Computed values

Task: estimate the transition-state theory on optB88-vdW//r2SCAN+rVV10 result for the reaction [C4H9S]* + InCp → C5H5* + [C4H9S]In (InCp = (cyclopentadienyl)indium) at a full inhibitor layer of butanethiol (bound by BuSH → C4H9S* + ½ H2; 5.6 per nm²) on clean TiN (100) facet (1.78 nm² cell, gas at 10 Pa) (remark: not checked against measurements; from a constrained structure, not a true saddle; the reference layer relaxed to a lower form; with estimated vibrations).
Answer: Arrhenius activation energy E<sub>a</sub> with the adsorbed state as initial state, T = 250 °C 3.70 eV, log10 of the first-order rate constant for reaction of the adsorbed species, in s⁻¹, at 250 °C -23.2 and log10 of the probability of reaction per gas-surface collision at 250 °C -37.0

Task: estimate the HSE06-D3(BJ)//r2SCAN+rVV10 result for the reaction F* + HfCp(NMe2)3 → NMe2* + Hf(C5H5)F(NMe2)2 (HfCp(NMe2)3 = (cyclopentadienyl)tris(dimethylamido)hafnium) on amorphous HfO2 with 6.7 F per nm² (1.19 nm² cell) (remark: not checked against measurements; one patch of a glass that a learned potential made; the slab has a lower form).
Answer: reaction energy with the products still adsorbed, referenced to the separated reactants -1.84 eV, reaction energy between isolated reactants and isolated products -0.23 eV and reaction energy for desorption of the gaseous product 1.60 eV

Q: What does r2SCAN+rVV10 give for W(CO)6 adsorbed on a full inhibitor layer of (dimethylamino)trimethylsilane (bound by SiMe3(NMe2) → SiC5H14N* + ½ H2; 2.0 per nm²) on clean (110) surface of tungsten (1.48 nm² cell) (remark: not checked against measurements)?
A: The molecular adsorption energy (negative if bound) is -0.48 eV.

Q: What does transition-state theory on HSE06-D3(BJ)//r2SCAN+rVV10 give for the reaction CoCp(CO)2 → Co(C5H5)(CO)* + CO (CoCp(CO)2 = dicarbonyl(cyclopentadienyl)cobalt) at a full inhibitor layer of bis(dimethylamino)dimethylsilane (bound by SiMe2(NMe2)2 + H* → SiC4H12N* + C2H7N; 2.1 per nm²) on amorphous SiO<sub>2</sub> film surface with an areal OH density of 4.1/nm² (1.45 nm² cell, gas at 10 Pa) (remark: not checked against measurements; its electronic state is in doubt; one patch of a glass that a learned potential made; the slab has a lower form; with estimated vibrations)?
A: The log10 of the first-order rate constant for reaction of the adsorbed species, in s⁻¹, at 250 °C is -6.3.